In3B3P5As (P3m1) by TM -> density of states within about 0.4 eV of the Fermi energy 0.120 states/eV per atom
Cr₂SrAs₂ (No. 139), neutral Cr-site vacancy (VCr), 25-atom simulation cell by PBEsol (remark: not the ground state) -> density of states within about 0.4 eV of the Fermi energy 0.833 states/eV per atom, spin polarisation near the Fermi level 10.32 %, total magnetic moment per cell 17.25 μ_B, largest local magnetic moment (spin contribution) 2.074 μ_B
In₂Ag (No. 225) by BLYP (remark: doubtful) -> density of states within about 0.4 eV of the Fermi energy 0.342 states/eV per atom
CsCl-type HgCa (No. 221), In incorporated on the Hg sublattice (InHg), substituted fraction x = 1/16 by PBEsol -> density of states within about 0.4 eV of the Fermi energy 0.579 states/eV per atom
BiIn₇Au₄ (No. 215) by PBEsol (remark: doubtful) -> density of states within about 0.4 eV of the Fermi energy 0.316 states/eV per atom
Al₃GaLa₃ (No. 2) by PBEsol (remark: doubtful: the cells may differ in a second way, such as a distortion that only some of them made, so their differences needn't come from the stated change) -> density of states within about 0.4 eV of the Fermi energy 0.607 states/eV per atom
Pt₂Mg (No. 141), Al incorporated on the Mg sublattice (AlMg), substituted fraction x = 1/8 by PBEsol -> density of states within about 0.4 eV of the Fermi energy 0.442 states/eV per atom
Au2Zn2Al (P2/c), Si substituting for Al, 1 in 6 by r2SCAN+SOC -> density of states within about 0.4 eV of the Fermi energy 0.273 states/eV per atom